Computed values

hydroxylated monoclinic ZrO$_2$($\bar{1}$11) surface (4.5 bridging OH/nm²), surface Zr atom (bonded to 6 O, and to O of the adsorbate; 1.5 Å below the adsorbate-free surface's top heavy atom) beside the adsorbed product of the step O-Zr(NEtMe)3* + H2O → O-Zr(NEtMe)2(OH)* + HNEtMe (earlier: Zr(NEtMe)4 binds at O-H and loses NEtMe as HNEtMe), surface coverage 0.75 nm⁻² | r²SCAN ΔSCF on r²SCAN+rVV10 geometries (remark: its lab check passed, but had no case like this; its calibration, in a metal, may not carry over; the product may have lower forms; less sure for a transition metal in a compound) | Zr 3d5/2 BE (vs. E$_{vac}$ of the adsorbate-free surface, one-point calibration to experiment) 186.11 eV